Within TASK, an O vacancy with added 2 H near the interface of amorphous Al2O3 on amorphous InGaZnO4 (0.7 Å into the amorphous InGaZnO4 from interface 2) (remark: one site in one model; a metastable level in HSE06; the glass itself may hold the carrier; the same calculation in HSE06 missed its lab check) is found to have an E(+1/0) − EV, with EV of amorphous InGaZnO4 of 0.48 eV. Within DFT (LDA), Ga0.75Sc0.25N (wurtzite), Gd content 2.08% of cation sites (stress-free, one quasi-random Ga35Sc12GdN48 cell) (remark: not checked against measurements) is found to have a √(C33^D/ρ) of 7.11 km/s. An O atom (bonded to 2 Ga and 1 Zn; to 1 In, 2 Ga and 1 Zn without the defect; 2.53 Å from the defect) at interstitial H (charge -1; as a hydroxyl; nearest metals Zn at 2.4 Å, Ga at 2.5 Å, In at 2.5 Å, In at 2.8 Å and Ga at 3.2 Å) in low-density amorphous InGaZnO4 (5.53 g/cm³) was studied in HSE06 on r2SCAN geometries (remark: such values missed their lab check; a learned potential made the glass; metals trap two of the electrons, and in HSE06 such forms are almost never as stable as charge +1; includes a lasting rearrangement of the glass), where its ¹⁷O quadrupole coupling constant (C_Q) equals 5.38 MHz. Within ωB97M-V/C-PCM//B3LYP-D4, the Ge-Ge bond oxidation by aqueous H2O2 in wet etching of germanium (modeled as a Ge(GeH3)F2-GeH3 cluster) (3 further explicit waters, etchant at 1 mol/L, multistep oxidation) (remark: this method missed its lab check) is found to have a ΔG of the reactant complex vs. separated reactants (25 °C) of 18.6 kJ/mol, a Gibbs free energy of the first transition state (Ge-O bond formation and 2 H transfers) relative to the separated reactants at 25 °C of 59.9 kJ/mol, a Gibbs free energy of the intermediate (adduct) relative to the separated reactants at 25 °C of 59.0 kJ/mol, a Gibbs free energy of TS2 (Ge–O bond formation, Ge–Ge and O–O bond cleavage) relative to the separated reactants at 25 °C of 121.9 kJ/mol and a Gibbs energy ΔG of the post-reactive complex relative to the reactants at infinite separation (25 °C) of -351.3 kJ/mol.